Formula & Symmetry & Case & Method & Remark & Result \\
\hline
gas-phase dissociative ionization e⁻ + HfCl3(OMe) → HfCl3 + OCH3⁺ (rearranged) + 2 e⁻ & - & - & r2SCAN-D4//ωB97X-D3(BJ) & not checked against measurements & thermochemical threshold energy at 0 K 12.62 eV \\
amorphous Al2O3 with 7.2 F per nm² & - & etch step *AlF + HF(g) → *AlF-F + H (on 1 O) (HF splitting its H-F bond), at a site with one Al that starts bonded to F at 1.78, O at 1.80, O at 1.88, O at 1.88 and O at 1.88 Å, 1.11 nm² cell & r2SCAN+rVV10 & one patch of a glass that a learned potential made; one site of one small amorphous model; the surface is metastable, as it has a lower form & highest occupied level of the slab (before the step, relative to vacuum) -8.39 eV; lowest unoccupied level of the slab (before the step, relative to vacuum) -3.91 eV; change in the cell's outward dipole (at the transition state, from the surface before the step) -0.03 e Å \\
substitutional N on the O site in amorphous In-Zn-O (In:Zn = 1:5) & - & O site originally coordinated by Zn (1.94 Å) and two In (2.09, 2.25 Å), E_F at the CBM, referenced to ½N₂ and ½O₂ & DD-PBE0 & a learned potential made the glass; not checked against measurements, and a related check on crystals missed; one site in one model; may include the glass's own relaxation & formation energy (charge +1) 4.82 eV; formation energy (charge -1) 3.60 eV \\
amorphous In-Ga-O with In:Ga = 2:1 & - & In atom (bonded to 5 O; 2.64 Å from the defect) at interstitial H (charge -1; as a hydroxyl; nearest metals In at 2.5 Å, Ga at 2.5 Å, In at 2.6 Å, In at 2.6 Å and In at 2.9 Å) & r2SCAN meta-GGA & such values missed their lab check, which had only other elements; a learned potential made the glass; it may ionize in a larger cell; metals trap two of the electrons, and in HSE06 such forms are almost never as stable as charge +1; includes a lasting rearrangement of the glass & quadrupole coupling C_Q of ¹¹⁵In -107 MHz; field-gradient asymmetry η 0.28 \\
amorphous In-Ga-Zn oxide (In:Ga:Zn = 3:1:1) & - & In atom (neighbours O at 2.13, 2.14, 2.18, 2.22 and 2.29 Å; H at 1.91 Å; nearest metal Zn at 3.09 Å; 1.91 Å from the defect) at an O vacancy holding one H (charge +1; as H on metal; the missing O was bonded to 3 In; nearest metals In at 2.0 Å, In at 2.1 Å, In at 2.2 Å, In at 3.2 Å and Ga at 3.6 Å) & HSE06 ΔSCF on r2SCAN geometries & not checked against measurements; a learned potential made the glass; without the cell's charged background, about 0.2 eV higher per unit of positive charge & core-level In 3d binding-energy shift (relative to its element's mean in the defect-free film) 0.06 eV \\
hydrogen abstraction from HCOOH* by acac*, yielding HCOO* and Hacac*, on Ir(111) & - & Hacac: acetylacetone (enol), acac: acetylacetonate & harmonic transition-state theory on RPBE//rev-vdW-DF2 & - & log10 of the forward rate constant in s⁻¹ (200 °C, per site at unit coverages) 11.2; log10 of the forward rate constant in s⁻¹ (300 °C, per site at unit coverages) 11.4; log10 of the forward rate constant in s⁻¹ (400 °C, per site at unit coverages) 11.5; log10 of the backward rate constant in s⁻¹ (300 °C, per site at unit coverages) 10.1 \\
wurtzite GaN co-doped with Mg (12.5% of cation sites) and Hf (12.5% of cation sites) & - & 0 GPa, Ga₃₆Mg₆Hf₆N₄₈ quasirandom supercell, single configuration & HSE06 on r2SCAN+rVV10 geometries & this method missed its lab check & theoretical band gap (counting any defect levels) 2.86 eV \\
HfO₂ in the polar orthorhombic Pca2_1 phase & - & lattice-matched to the polar phase's (111) plane under 0% biaxial strain, in its own preferred orientation by energy & DFT (PBEsol) & not checked against measurements & shortest edge of the pseudocubic cell 5.018 Å; middle edge of the pseudocubic cell 5.041 Å; longest edge of the pseudocubic cell 5.229 Å \\
O vacancy with added 2 H near the interface of orthorhombic Hf0.5Zr0.5O2(100) on amorphous SiO2 & - & depth into orthorhombic Hf₀.₅Zr₀.₅O₂ from interface 1: 0.7 Å & HSE06 hybrid DFT & one site in one model; the passivant doesn't stay bonded at the defect; its depth differs with its charge & net spin moment (charge state +4) 0.00 μB \\
an isolated pair of neutral Mn and La atoms & - & lowest electronic state found, head-on collision, by centre-of-mass energy & scalar-relativistic LDA & not checked against measurements & distance of closest approach (at 1 eV) 1.602 Å; distance of closest approach (at 3 eV) 1.548 Å; distance of closest approach (at 10 eV) 1.434 Å; distance of closest approach (at 30 eV) 1.270 Å; distance of closest approach (at 100 eV) 1.051 Å; distance of closest approach (at 300 eV) 0.845 Å \\
amorphous SiO₂ with 4.1 OH/nm² & - & reaction imidazole → N2C3H3* + H* (by N-H scission, opening one of the surface's Si-O bonds), lateral cell area: 1.45 nm² & r2SCAN+rVV10 & this method missed its lab check on barriers; one patch of a glass that a learned potential made; the slab has a lower form & activation barrier (from the adsorbed state) 2.27 eV; transition-state energy (relative to the separated reactants) 0.98 eV \\
gaseous AuI2 & - & name: gold diiodide & ωB97M-V//ωB97X-D3(BJ) & not checked against measurements & vertical ionization energy 8.67 eV \\
non-crystalline InGaZnO₄ formed by cooling at 3 kelvin per picosecond & - & O atom (bonded to 1 In, 1 Ga and 1 Zn at 1.81 to 2.09 Å), pristine structure from quench run 3 & r2SCAN with semicore states & such values missed their lab check; a learned potential made the glass & quadrupole coupling C_Q of ¹⁷O 4.92 MHz \\
V_O near the a-Al₂O₃/a-In₃GaZn₂O₈ interface & - & distance to interface 1 = 0.4 Å, in a-Al₂O₃, Al coordination number 3 & HSE06 hybrid DFT & one site in one model; one charge is only metastable; not converged with the cell's size; a lower structure may be missing; this method missed its lab check; includes rebonding & vertical level above valence band of amorphous In3GaZn2O8 (charge +1 to +2) 1.57 eV; relaxation energy after the vertical transition (charge +1 to +2) 3.47 eV; mass-weighted displacement ΔQ between the charge states (+2/+1) 17.8 amu^½ Å \\
an O vacancy near the interface of Al2O3 on As-terminated In0.5Ga0.5As(001) & - & 1.0 Å into the amorphous Al2O3 from interface 1, the upper As-terminated (001) face of In0.5Ga0.5As against Al2O3, total charge 0, reaction: the O vacancy + H2 → 2 H on its cations & r2SCAN meta-GGA & one path at one site in one model; not checked against measurements & forward barrier 0.52 eV \\
monoclinic ordered In₀.₁₂₅Al₀.₈₇₅N & Cm, monoclinic & arsenic at the indium position (AsIn), chemically ordered alloy & DD-RSH-CAM & a further charge may be stable & highest stable charge 2 e; lowest stable charge 0.00 e \\
isolated F⁰–Y⁰ atom pair & - & lowest-energy spin-unrestricted solution found & scalar-relativistic r2SCAN & - & expectation value of S² (0.15 Å apart) 0.00; expectation value of S² (0.2 Å apart) 2.00; expectation value of S² (0.25 Å apart) 2.00; expectation value of S² (0.3 Å apart) 1.00; expectation value of S² (0.35 Å apart) 1.00; expectation value of S² (0.4 Å apart) 1.00 \\
the reaction SiHOC(CH3)(CHC(CH3)(O))* → acac* + SiH* on Co/Si-terminated CoSi(100) & - & acac: acetylacetonate & rev-vdW-DF2 & not checked against measurements & reaction energy (each species adsorbed separately) 0.42 eV \\
H-terminated In₀.₅Ga₀.₅P(001)-(2×2) & - & reaction Mg(C5H5)2(g) + H* → MgC5H5* + C5H6(g) (exchange with a surface group; the molecule's C atom bonds to the surface group's H atom, and the rest of the molecule stays on the surface) at a surface P atom, every dimer bearing a single H, lateral cell area of 1.28 nm² & r2SCAN+rVV10 & one random arrangement of the alloy & zero-point correction to the activation barrier (from the adsorbed state) -0.09 eV; zero-point correction to the transition-state energy (relative to the separated reactants) -0.09 eV; zero-point correction to the adsorption energy before reaction 0.00 eV; zero-point correction to the reaction energy (from the separated reactants to the separated products) 0.02 eV \\
gas-phase reaction GeCl4(OMe2) → GeCl4 + Me2O & - & - & ωB97M-V//PBE0-D3(BJ) & not checked against measurements; a ligand is only loosely held & bond dissociation enthalpy at 298 K 15.1 kJ/mol; Gibbs energy of reaction at 298 K and 1 bar -22 kJ/mol; Gibbs energy of reaction at 500 K and 1 bar -52 kJ/mol; Gibbs energy of reaction at 700 K and 1 bar -81 kJ/mol \\
model structure 4 for the SiO₂-on-Si(001) system & - & O atom (bonded to 1 Si at 1.53 Å; 0.0 Å from the defect's centre; 7.5 Å into the amorphous SiO2 from the interface) at an O dangling bond (backed by one Si) (charge -1; 7.5 Å into the amorphous SiO2 from the interface) in a stack & r2SCAN ΔSCF on HSE06 geometries & atoms' shifts narrowly missed their lab check; one small model of the interface & core-level O 1s binding-energy shift (relative to the mean line inside the amorphous SiO2 without the defect) -5.40 eV \\
fcc Cu(111) / D022 Al3V(112) junction & - & bottom layer named first, 19:4 surface-cell coincidence, residual strain ≤ 2%, close-packed rows at 23° to those of the preceding crystal & PBEsol + Landauer transport & the same calculation in r2SCAN missed its lab check on sharp joins of pure metals; an idealized interface; sensitive to the cell, as the crystal has few channels; its magnetic state is unsure & specific resistance 9.16 fΩ m²; mean electron reflection probability (incident from the lower Cu) 93.7 %; mean electron reflection probability (incident from the upper Al3V) 34.5 %; Landauer conductance per area 0.07001 ×10¹⁵ S/m² \\
Ni at the coincidence interface of Mo(001) with TiN(001) & - & one solute atom per 0.79 nm², matched at 8:9 surface cells, rotated by 45°, TiN strained by -0.7% and -0.7% & RPBE & the same calculation in r2SCAN missed its lab check; an idealized interface, with no sites tried inside the TiN & Rice-Wang change in the work of separation per solute atom (negative if embrittling) (solute on the Mo fracture surface) 1.02 eV \\
polar orthorhombic (Pca21) HfO2 with Ce on 37.5% of the cation sites & - & stress-free, one quasi-random Hf20Ce12O64 cell & r2SCAN+rVV10 & the polar phase is strongly distorted; linear only in small fields & mean static permittivity (at fixed strain) 37.2; static permittivity along the long axis a (at fixed strain) 24.7; static permittivity along b (at fixed strain) 30.3; static permittivity along the polar axis c (at fixed strain) 56.6 \\